[r²SCAN+rVV10] CdDyRbBr₆ (P3̄1c, No. 163): electron effective mass = 0.89 electron masses
[r²SCAN+U] MoSrF₆ (C2/m, No. 12): electron effective mass = 6.70 electron masses
[r²SCAN] YAgSe₂O₈ (R3̄, No. 148): electron effective mass = 0.51 electron masses
[r²SCAN+rVV10] Tl2HgPuSe4 (P2/m): electron effective mass = 8.30 electron masses
[r²SCAN+rVV10] OsKCl₆ (R3̄, No. 148): electron effective mass = 8.50 electron masses
[r²SCAN+rVV10] InLi₂RbBr₆ (R3̄, No. 148): electron effective mass = 0.94 electron masses
[r²SCAN] SbAsO₄ (C2/c, No. 15): electron effective mass = 0.89 electron masses
[r²SCAN] TiBi₂O₅ (Cmc2₁, No. 36): electron effective mass = 0.59 electron masses
[r²SCAN+U+rVV10] FeBi₂F₈ (C2/m, No. 12): electron effective mass = 0.79 electron masses
[r²SCAN+U] VYF₆ (Fm3̄m, No. 225): electron effective mass = 5.90 electron masses
[r²SCAN] Pu₂AgNa₃S₆ (C2/m, No. 12): electron effective mass = 11.00 electron masses
[r²SCAN+rVV10] SnCs₂As₂ (Ibam, No. 72): electron effective mass = 1.00 electron masses
[r²SCAN] Zr₂YLaO₇ (Imma, No. 74): electron effective mass = 0.91 electron masses
[r²SCAN+rVV10] PuH₂Cl₆ (C2/c, No. 15): electron effective mass = 34.00 electron masses
[r²SCAN+rVV10] AgH₄Te (C2/m, No. 12): electron effective mass = 1.10 electron masses
[r²SCAN+U] Sr2FeWO6 (P-1): electron effective mass = 2.20 electron masses